Simulation summary

## RhAl(110)/SiO$_2$(0001) coincidence interface (α-quartz, O-terminated), Si on Al site, 1 solute per 1.25 nm², 10:6 surface unit cell match, twist angle 0°, SiO$_2$ strain 0.9% and -1.1%
DFT-r2SCAN results
remark: not checked against measurements; an idealized interface, with no sites tried inside the SiO2; the partner has distorted; the conductor would break within itself first; the fracture surfaces are metastable; the bare oxygen-rich face may have a lower form
free-surface segregation energy from a substitutional site in bulk RhAl (negative if bound) (solute on the RhAl fracture surface): -2.17 eV